## titanium (P63/mmc), beryllium on a titanium site at an I2-type (0001) stacking fault
r²SCAN results
remark: this method missed its lab check; this method probably overstates the magnetism
change in fault energy per 1% of sites, estimated for a dilute random solid solution: -9.8 mJ/m²